{"compound": "CaCu5-type LaCu5", "space_group": "P6/mmm, #191", "method": "r²SCAN+rVV10", "computed band gap [eV]": 0.00, "lab value": "band gap = 0 eV (Haucke compound, a metal, no gap)"}
{"compound": "thallium(I) oxide", "space_group": "R-3m, #166", "method": "DFT-r2SCAN", "computed band gap [eV]": 0.75}
{"compound": "lithium lanthanum titanium oxide (LiLaTi2O6)", "space_group": "C2/m, #12", "method": "DFT-r2SCAN", "computed band gap [eV]": 3.38}
{"compound": "magnesium indium sulfide (Mg2In2S5)", "space_group": "P-3m1, #164", "method": "DFT-HSE06", "computed band gap [eV]": 2.09}
{"compound": "Cu4GeS4", "space_group": "P21/c, #14", "method": "r²SCAN+rVV10", "computed band gap [eV]": 0.68}
{"compound": "K2MgGeCl6", "space_group": "Fm-3m, #225", "method": "DFT-HSE06", "computed band gap [eV]": 4.00}
{"compound": "thallium(I) borohydride", "space_group": "Pnma, #62", "method": "DFT-HSE06", "computed band gap [eV]": 4.45}
{"compound": "Rb2Br3ClF2", "space_group": "I4mm, #107", "method": "HSE06 with spin-orbit coupling", "computed band gap [eV]": 3.06}
{"compound": "RbSbF4", "space_group": "P21/m, #11", "method": "G0W0 with spin-orbit coupling", "computed band gap [eV]": 7.24}
{"compound": "thortveitite-type magnesium pyroarsenate", "space_group": "C2/m, #12", "method": "DFT-HSE06", "computed band gap [eV]": 5.56}
{"compound": "AgPb2SeI3", "space_group": "P3m1, #156", "method": "PBE0", "computed band gap [eV]": 2.37}
{"compound": "BiInTeSe2", "space_group": "P3m1, #156", "method": "HSE06+D3", "computed band gap [eV]": 0.54}